Calculated properties

## Al₃P₃Si₂ (R3m)
DFT-r2SCAN results
K0: 88 GPa